Q: What does LDA give for monoclinic Sc₄GeTe₄ (110) (C2/m) (7.6-Å-thick slab)?
A: The ionization potential (IP) is 4.80 eV.

Q: What does r2SCAN+D3(BJ) give for a two-dimensional (2D) nanosheet of monoclinic GaSe (gallium(II) selenide) (C2/m) (1L nanosheet)?
A: The ionization potential (IP) is 5.78 eV.
As measured, GaSe (phase not stated) has an ionisation energy of 5.4 eV.

Q: What does r2SCAN+D3(BJ) give for a two-dimensional (2D) nanosheet of tetragonal ThOPo (P4/nmm) (1L nanosheet)?
A: The ionization potential (IP) is 5.32 eV.

Q: What does HSEsol give for monoclinic TlCuTiTe₃ (010) (P2₁/m) (7.8-Å-thick slab) (remark: doubtful: this k-mesh is coarse for a metal)?
A: The ionization potential (IP) is 5.35 eV.

Task: estimate the PBEsol result for tetragonal Cs₃Au₂Br (101) (P4/mmm) (8.0-Å-thick slab).
Answer: ionization potential (IP) 3.01 eV

Q: What does PBEsol give for triclinic ordered In₀.₂₅Ga₀.₇₅P₀.₂₅Sb₀.₇₅ (010) (P1) (6.4-Å-thick slab)?
A: The ionization potential (IP) is 4.72 eV.

Q: What does PBEsol give for the (100) surface of Sr2BeP2 (Cmc21) (7.9 Å film)?
A: The ionization potential (IP) is 3.84 eV.

Q: What does HSE06@PBE give for monoclinic AgBi₂S₃Cl (010) (P2₁/m) (6.0-Å-thick slab)?
A: The ionization potential (IP) is 6.09 eV.